{"compound": "isolated system of one neutral strontium atom and one neutral rhenium atom", "system": "unrestricted formalism, lowest electronic state obtained", "method": "scalar-relativistic r²SCAN", "net number of unpaired electrons at 0.35 Å": 3, "net number of unpaired electrons at 0.4 Å": 1, "net number of unpaired electrons at 0.45 Å": 1, "net number of unpaired electrons at 0.5 Å": 1, "net number of unpaired electrons at 0.6 Å": 1, "net number of unpaired electrons at 0.7 Å": 1}
{"compound": "HOSO3⁺ formation from gas-phase H2SO4 (e⁻ + H2SO4 → HOSO3⁺ + H + 2e⁻)", "system": "parent molecule: sulfuric acid", "method": "B2GP-PLYP-D3(BJ)//ωB97X-D3(BJ)", "remark": "not checked against measurements", "thermodynamic threshold (T = 0 K) [eV]": 16.42}
{"compound": "amorphous In-Ga-Zn oxide (In:Ga:Zn = 2:1:3)", "system": "O atom (bonded to 2 In and 2 Zn at 2.13 to 2.25 Å), defect-free, quenched sample 2", "method": "DFT (r2SCAN)", "remark": "such values missed their lab check; a learned potential made the glass", "oxygen-17 quadrupolar coupling C_Q [MHz]": 3.04, "η (EFG)": 0.54}
{"compound": "AuSiY", "space_group": "P6_3/mmc", "system": "r2SCAN lattice parameters and atomic positions", "method": "r²SCAN + Boltzmann transport with a constant mean free path", "remark": "this method missed its lab check; the mean Hall coefficient's sign depends on the scattering that is assumed; the bands' parts of the mean Hall coefficient nearly cancel, so unequal scattering could change even its sign", "ordinary RH at 295 K (H ∥ a, low-field limit, negative if electron-like) [×10⁻¹⁰ m³/C]": -5.29, "normal Hall coefficient at 295 K in a weak magnetic field parallel to c (negative for n-type conduction) [×10⁻¹⁰ m³/C]": 3.63, "direction-averaged initial slope dρ_H/dB of the ordinary Hall resistivity at 295 K (negative if electron-like) [×10⁻¹⁰ m³/C]": -2.32}
{"compound": "the aqueous equilibrium [Fe(H2O)6]³⁺ + CHO2⁻ ⇌ [Fe(CH2O2)(OH)(H2O)4]²⁺ + H2O", "system": "ligand, in any protonation state: formate", "method": "ωB97M-V/SMD//B3LYP-D4 with no outer waters", "remark": "this method missed its lab check; the method's mean absolute error on like measurements is 8.1 log units", "base-10 logarithm of the binding constant K at 25 °C": 12.3, "standard Gibbs free energy of reaction at 25 °C [kJ mol⁻¹]": -70.3}
{"compound": "Pd-for-N substitution in a suspended h-BN monolayer", "method": "hybrid DFT (HSE06)", "remark": "a hybrid suits the metal reservoir poorly; a lower bound, as the guest's own compounds aren't counted; not checked against measurements", "E^f(q = 0) at the B-rich limit, Pd chemical potential set by bulk fcc Pd [eV]": 4.17, "E^f(q = 0) at the N-rich limit, Pd chemical potential set by bulk fcc Pd [eV]": 6.84}
{"compound": "2-atom Ru cluster on bare β-Mo2N(001)", "system": "most stable cluster geometry obtained, surface reaction not included", "method": "r²SCAN+rVV10", "remark": "this method missed its lab check; rests on an intact structure that is metastable against reacting with the surface; the slab's magnetism may be an artefact", "cluster binding energy per atom vs. separated adatoms on the surface (positive = bound) [eV]": -0.07, "reaction energy for cluster(N) → cluster(N−1) + isolated adatom, all adsorbed [eV]": -0.15, "ΔE per atom relative to bulk metal [eV]": 1.70, "energy released per atom on forming the adsorbed cluster from free gas-phase atoms (positive if exothermic) [eV]": 4.97}
{"compound": "the gas-phase ion-pair formation e⁻ + Ru(allyl)2(CO)2 → Ru(allyl)2(CO)⁻ + CO⁺ + e⁻", "method": "B2GP-PLYP-D3(BJ)//ωB97X-D3(BJ)", "remark": "not checked against measurements", "thermodynamic threshold (T = 0 K) [eV]": 14.83}
{"compound": "initially bare Si(100), with buckled dimers (p(2×2)), after adsorbing 5.1 F per nm²", "system": "removal of one surface atom as SiF2(g), 1.18 nm² cell", "method": "RPBE//r²SCAN+rVV10", "remark": "not checked against measurements; an upper bound", "lowest removal energy found among the sites, with any ligands supplied by the surface [eV]": 3.66}
{"compound": "alpha-CaF2", "system": "point defect Al(Ca), best-case growth conditions for incorporation, μ_Al = 0 eV and μ_Ca = -2.39 eV with the elemental standard states as zero", "method": "r²SCAN with HSE06 band edges", "remark": "not checked against measurements", "formation energy in the +1 charge state with the Fermi level at the valence band maximum [eV]": -4.90, "formation energy in the 0 charge state with the Fermi level at the valence band maximum [eV]": 3.20, "formation energy in the -1 charge state with the Fermi level at the valence band maximum [eV]": 11.02, "defect formation energy at mid-gap [eV]": -0.18}
{"compound": "the reaction HCO* → CO* + H* on Al-terminated γ-TiAl(110)", "method": "harmonic transition-state theory on RPBE//rev-vdW-DF2", "decadic logarithm of the forward rate coefficient in s⁻¹ at 200 °C": 10.6, "decadic logarithm of the forward rate coefficient in s⁻¹ at 300 °C": 11.1, "decadic logarithm of the forward rate coefficient in s⁻¹ at 400 °C": 11.5, "log10 of the backward rate constant in site⁻¹ s⁻¹ at 300 °C and unit coverages": 7.5}
{"compound": "the gas-phase reaction Ti(OH) → Ti + OH", "method": "CCSD(T)//PBE0-D3(BJ)", "remark": "not checked against measurements; a ground state's spin is unsure", "bond dissociation enthalpy (BDE) at 298 K [kJ mol⁻¹]": 420.7}
{"compound": "the gas-phase dissociation S2 → S + S", "system": "parent molecule: disulfur", "method": "PBE0-D3(BJ)//ωB97X-D3(BJ)", "remark": "not checked against measurements", "ΔE_diss(0 K) [eV]": 4.60}
{"compound": "Mo3S4", "space_group": "R-3", "system": "r2SCAN structure", "method": "r²SCAN + SOC + Boltzmann transport with a constant relaxation time", "remark": "the same calculation in r2SCAN missed its lab check on Hall coefficients for a constant mean free path; the mean Hall coefficient's sign depends on the scattering that is assumed", "ordinary RH at 295 K (H ∥ a, low-field limit, negative if electron-like) [×10⁻¹⁰ m³/C]": -2.52, "normal Hall coefficient at 295 K in a weak magnetic field parallel to c (negative for n-type conduction) [×10⁻¹⁰ m³/C]": 12.7, "direction-averaged initial slope dρ_H/dB of the ordinary Hall resistivity at 295 K (negative if electron-like) [×10⁻¹⁰ m³/C]": 2.55}
{"compound": "wurtzite GaN co-doped with Zn (16.7% of cation sites) and Si (16.7% of cation sites)", "system": "(0001) film, -2% biaxial strain, one Ga32Zn8Si8N48 SQS", "method": "DFT (r2SCAN)", "remark": "the same calculation in r2SCAN+rVV10 missed its lab check", "ordinary component of the high-frequency dielectric tensor, E ⊥ c": 5.18, "electronic dielectric constant along [0001]": 5.50}
{"compound": "β-Si3N4(0001) with 6.0 NH2 and 6.0 NH per nm²", "system": "band of the twist of NH2 bonded to Hf and Si (mixed with the wag of NH2 bonded to Hf and Si; 2 modes per cell) at the reacting site before the step N-HfCl3* + NH3 → N-HfCl2(NH2)* + HCl (earlier: HfCl4 binds at N-H and loses Cl as HCl), 1.5 nm² cell", "method": "DFT (PBEsol)", "remark": "such values missed their lab check in r2SCAN+rVV10", "intensity-weighted harmonic frequency ΣI_iω_i/ΣI_i [cm⁻¹]": 945}
{"compound": "aqueous conversion of [MoO2Cl2(OH)]²⁻ (trigonal bipyramidal, doublet) to [MoOCl2(OH)3]²⁻ (octahedral, doublet)", "system": "balanced with H2O(l)", "method": "LC-ωPBE-D3(BJ)/SMD//B3LYP-D4 with no outer waters", "remark": "not checked against measurements", "standard Gibbs energy difference (products − reactants) at 25 °C [kJ mol⁻¹]": 9.5}
{"compound": "antipolar orthorhombic (Pbca) Hf0.5Zr0.5O2 with Sc on 6.25% of the cation sites and compensating vacancies on 1.56% of the O sites", "system": "clamped to the polar phase's (111) plane at +3% biaxial strain, in its own lowest orientation, one quasi-random Hf15Zr15Sc2O63 cell", "method": "r²SCAN+rVV10", "cell volume normalized per cation site [Å^3]": 34.49, "average biaxial film stress σf (compressive negative) [GPa]": 10.3}
{"compound": "Zr-alloyed Rh(111), with a top-layer Zr fraction of 0.25", "method": "DFT (PBEsol)", "remark": "the added element's arrangement is assumed", "work function φ [eV]": 4.7}
{"compound": "gaseous CClI3", "system": "name: chlorotriiodomethane", "method": "r²SCAN-D4//ωB97X-D3(BJ)", "remark": "not checked against measurements", "adiabatic ionization energy (rearranged cation) [eV]": 8.83, "vertical electron affinity (VEA) [eV]": 1.65, "adiabatic electron affinity (EA_a) [eV]": 2.30, "vertical detachment energy (VDE) of the anion [eV]": 2.79}
{"compound": "gas-phase reaction Ti(NCO)(NMe2)3 → Ti(NMe2)3 + NCO", "method": "a collision-limit estimate on CCSD(T)//PBE0-D3(BJ)", "remark": "not checked against measurements", "upper-limit estimate of log10(k∞ / s⁻¹) at T = 200 °C": -36.1, "upper-limit estimate of log10(k∞ / s⁻¹) at T = 300 °C": -26.5, "upper-limit estimate of log10(k∞ / s⁻¹) at T = 400 °C": -19.8}
{"compound": "C", "space_group": "Fd-3m", "system": "Be on C's site next to O on C's site, charge -2, Cs symmetry, atom: the defect's Be, with 1 O and 3 C as neighbours", "method": "RPBE at r²SCAN's lattice", "Einstein frequency along the stiffest axis (all other atoms fixed) [cm⁻¹]": 999}
{"compound": "bare (111) face of copper", "system": "reaction Si(nPr)Cl3 → SiC3H7Cl2* + Cl* (Si(nPr)Cl3 = trichloro(propyl)silane), 0.88 nm² surface unit cell", "method": "r²SCAN+rVV10", "net Bader charge of the reacting Si atom at the TS [e]": 2.65, "net Bader charge of the reacting Cl atom at the TS [e]": -0.72}
{"compound": "monoclinic (P21/c) ZrO2 with Y on 12.5% of the cation sites and compensating vacancies on 3.12% of the O sites, with the dopants filling adjacent cation planes in turn, normal to the polar phase's c axis", "system": "stress-free, Zr28Y4O62 cell", "method": "r²SCAN+rVV10", "⟨Z*⟩ of Y [e]": 3.95, "⟨Z*⟩ of Zr [e]": 5.21, "⟨Z*⟩ of O [e]": -2.61}
{"compound": "one added water molecule (whole or as two hydroxyls) in amorphous InGaZnO4 of low density (5.24 g/cm³)", "system": "at a site beside a void where it rests at charge 0 as two hydroxyls, with O bonded to Ga at 1.97 Å, Zn at 2.06 Å, In at 2.42 Å, and O bonded to Ga at 1.96 Å, Ga at 1.98 Å", "method": "DFT (r2SCAN)", "remark": "a learned potential made the glass; not checked against measurements, and a related check on crystals missed; one site in one model", "ΔE(molecule → 2 OH) [eV]": -0.18}
{"compound": "an extra K atom in amorphous LaAlO3", "system": "charge +1, Fermi level at mid-gap, mean over cells' lowest sites", "method": "HSE06 on r²SCAN geometries", "remark": "not checked against measurements; a learned potential made the glass", "solution energy relative to a free K atom [eV]": -1.55}
{"compound": "wurtzite AlN", "space_group": "P63mc", "system": "P on N's site, charge +1, 1 unpaired electron", "method": "HSE06 (partly with r²SCAN force constants) + T-matrix", "remark": "not checked against measurements; the defect's scattering is probably a little low; a weak resonance can come from the cell's size; leaves out scattering by the defect's spin or reorientation", "frequency of resonant phonon scattering [THz]": 4.1}
{"compound": "Y_Hf + V_O complex at the (100)-plane 180° domain wall in Pca2₁ orthorhombic HfO2", "system": "with the tetragonal pattern reversed and the polar layers in register, charge +1, defect at (0, 0, 0) and (0.25, -0.25, 0.25) of the non-polar parent's cell, 3-fold O site, one defect per 51 Å² of wall", "method": "PBEsol on r²SCAN+rVV10 geometries", "remark": "not checked against measurements; the defect changes its form as the wall passes; uncorrected for its images' field, which can attract the wall", "magnitude of the defect energy difference between the two domains [eV]": 0.015}
{"compound": "SiTa2", "space_group": "I4/mcm", "system": "single-crystalline, specularity parameter p = 0, average over crystal orientations", "method": "RPBE + a Boltzmann size-effect model", "remark": "not checked against measurements; its bulk resistivity comes from a calculation that missed its lab check", "square-wire resistivity at 295 K and 5 nm linewidth [uOhm cm]": 75.1, "square-wire resistivity at 295 K and 10 nm linewidth [uOhm cm]": 57.3, "square-wire resistivity at 295 K and 20 nm linewidth [uOhm cm]": 48.5, "square-wire resistivity at 295 K and 50 nm linewidth [uOhm cm]": 43.6}
{"compound": "gaseous Mo(C2H4)(CO)⁻", "system": "doublet, anion of: carbonyl(ethylene)molybdenum", "method": "ωB97X-D3(BJ)", "remark": "a ground state's spin is unsure", "shortest distance from the central molybdenum atom to a ligand carbon atom [Å]": 1.822, "maximum Mo–C distance (central atom to ligand) [Å]": 2.106, "C-Mo-C2H4 angle [degrees]": 94}
{"compound": "isolated system of one neutral carbon atom and one neutral calcium atom", "system": "lowest state found, a positive value means Ca is the positive end of the dipole", "method": "scalar-relativistic r²SCAN", "μ at 0.35 Å separation [D]": 2.28, "μ at 0.4 Å separation [D]": 1.57, "μ at 0.45 Å separation [D]": 0.77, "μ at 0.5 Å separation [D]": 0.04, "μ at 0.6 Å separation [D]": -0.15, "μ at 0.7 Å separation [D]": 0.79}
{"compound": "anatase O2Ti", "system": "vanadium incorporated on the Ti sublattice, net charge +1 e", "method": "DFT (r2SCAN)", "remark": "such values missed their lab check", "initial-state O 1s BE shift vs. the perfect crystal (avg. of 2 atoms, 1.8 Å from defect center) [eV]": 0.51, "mean O 1s BE shift vs. defect-free bulk in the initial-state approximation (2 atoms 1.9 Å from the defect centre, lower-valued of 2 groups at this distance) [eV]": 0.18, "initial-state ΔEB(O 1s) w.r.t. perfect crystal (avg. of 2 atoms at r = 1.9 Å from defect center, higher-valued of 2 site types at this r) [eV]": 0.36, "initial-state O 1s BE shift vs. the perfect crystal (avg. of 2 atoms, 3.8 Å from defect center) [eV]": 0.07, "initial-state O 1s BE shift vs. the perfect crystal (avg. of 2 atoms, 4.2 Å from defect center) [eV]": 0.16}